| formula | symmetry | case | functional | mean transverse strain ε_trans [%] |
|---|---|---|---|---|
| NaNCO | R3m | under uniaxial strain of +1.6% in the [0001] direction | DFT-PBE | -0.540 |